Q: What does DFT-PBE give for Hf$_{2}$Zr$_{4}$C$_{3}$N$_{3}$ [C2/m, monoclinic]?
A: The formation energy is -1.40 eV per atom.

Task: estimate the GFN1-xTB (tight binding) result for In$_{3}$AlGa$_{2}$P$_{3}$As$_{3}$ [P31m, trigonal].
Answer: shear modulus (Hill average) 25.61 GPa, Young's modulus (Hill average) 67.84 GPa, highest zone-centre vibration of the computed cell 380.4 cm⁻¹, energy of mixing from InGaPAs and InAlPAs in the P3m1 structure -14.81 meV/atom, Poisson's ratio (Hill average) 0.324 and Vickers hardness (empirical estimate) 3.867 GPa

Task: estimate the DFT (LDA) result for Cd$_{3}$HgSTe$_{3}$ [R3m, rhombohedral].
Answer: volume 30.8 Å³ per atom

Q: What does DFT-PBE give for Sr$_{Rb}$ in RbO$_{3}$Cl [R3m, rhombohedral] (14.3% Sr doping)?
A: The net spin moment of the cell is 0.997 μB and the largest spin moment on one atom is 0.085 μB.

Q: What does DFT (LDA) give for a two-dimensional crystal of SbInSe$_{2}$Te?
A: The calculated band gap is 0.57 eV.

Measurements on SnS (Pnma) find a band gap of 1.09 eV (orthorhombic, 300 K).
Task: estimate the DFT (LDA) result for α-SnS [Pnma, orthorhombic].
Answer: calculated band gap 0.62 eV

Q: What does DFT-PBEsol give for HfTiRuCu [P4mm, tetragonal]?
A: The volume is 15.2 Å³ per atom.

Task: estimate the DFT-PBE result for a neutral Ir vacancy in IrPtSi2 [P21/m] (32-atom cell).
Answer: mean outward shift of the defect site's first shell of neighbours -0.053 Å and largest shift of a host atom 0.172 Å

Q: What does r2SCAN+rVV10 give for a two-dimensional crystal of WMoO$_{6}$ [Pmn2$_{1}$, orthorhombic] (layer count 1)?
A: The calculated smallest direct gap is 2.568 eV.

Task: estimate the HSE06@PBE result for a GaAlS$_{3}$(001) slab [C2/m, monoclinic] (t$_{film}$ = 13.8 Å).
Answer: calculated band gap 2.36 eV

Task: estimate the DFT-PBE result for PtCu [P$\bar{6}$m2, hexagonal].
Answer: volume 14.0 Å³ per atom

Q: What does PBE+D3(BJ) give for P$_{Se}$ (site 1 of 3) in Hf$_{2}$ZrSe$_{6}$ [P$\bar{3}$m1, trigonal] (1 in every 24 substituted)?
A: The substitution energy is 1.77 eV.

Q: What does DFT-PBEsol give for a PtTe$_{2}$(10$\bar{1}$0) slab [P$\bar{3}$m1, trigonal] (t$_{film}$ = 14.0 Å)?
A: The mean distance to the nearest neighbour is 2.649 Å, the distance between the film's outermost nuclei is 12.56 Å and the shortest distance between two atoms is 2.635 Å.

Q: What does LAK give for a Hf$_{2}$N$_{2}$O(001) slab [C2/c, monoclinic] (t$_{film}$ = 7.2 Å) (remark: doubtful: it includes the strain energy of another functional's geometry)?
A: The surface energy is 1.64 J/m².

Task: estimate the DFT-PBE result for ScGa$_{2}$AlN$_{4}$ [Cm, monoclinic].
Answer: volume 9.9 Å³ per atom

Measurements on SiO2 (phase not stated) find a mean surface energy of 0.3 J/m².
Q: What does BKS (force field) give for the (001) surface of alpha-cristobalite SiO2 [P43212] (15.5 Å film)?
A: The surface energy is 3.12 J/m².

Task: estimate the PBE+D3(BJ) result for a two-dimensional crystal of NbSSe [P$\bar{3}$m1, trigonal] (thickness of 2 layers).
Answer: cleavage energy 0.55 J/m²

Q: What does PET-OMAD-S (machine-learned potential) give for Cd$_{Hg}$ in L10 PdHg (1 in every 16 substituted)?
A: The substitution energy is -0.36 eV.

Experimentally, MgSiO3 (akimotoite) has a bulk modulus of 212 GPa (adiabatic).
Task: estimate the rigid-ion Morse (force field) result for MgSiO$_{3}$ [C2/m, monoclinic].
Answer: bulk modulus 145 GPa

Task: estimate the DFT-PBEsol result for an α-SrSi$_{2}$(001) slab (t$_{film}$ = 8.1 Å).
Answer: work function 3.62 eV

Q: What does PET-OMat-S (machine-learned potential) give for WMoAl6 [P-1]?
A: The volume is 15.1 Å³ per atom.

Task: estimate the DFT-PBE result for TiPdSi$_{2}$ [P2$_{1}$/m, monoclinic] (remark: doubtful: the average over energy may be far from the value at the Fermi level itself, and can even change the other way).
Answer: density of states within about 0.4 eV of the Fermi level 0.412 states/eV per atom

Q: What does rVV10 give for a two-dimensional crystal of SnGeF$_{4}$ [P2$_{1}$, monoclinic] (layer count 1)?
A: The formation energy is -2.27 eV per atom.

Q: What does BLYP give for GaAlNAs [R3m]?
A: The density of states within about 0.4 eV of the Fermi level is 0.144 states/eV per atom.